| Formula | Case | Theory | Remark | in vacuo electronic energy contribution to the free energy of activation at 25 °C [kJ/mol] | Continuum solvation component of the Gibbs free energy barrier at 25 °C [kJ/mol] | ΔZPE term of the free-energy barrier ΔG‡ at 25 °C [kJ/mol] | Thermal enthalpy contribution to the Gibbs free energy of activation at 25 °C [kJ/mol] | −TΔS‡ at 25 °C [kJ/mol] |
|---|---|---|---|---|---|---|---|---|
| Ge–Si bond cleavage in Ge(SiH₃)(OH)₂-SiH₃ (a cluster model of SiGe) by HF₂⁻ in aqueous solution | 6 further explicit waters, etchant at 1 mol/L, associative path | ωB97M-V/SMD//B3LYP-D4 | this method missed its lab check; ωB97M-V's barriers for Ge and SiGe are far above those from measured etch rates | 35.4 | 46.9 | 2.9 | -0.9 | 55.8 |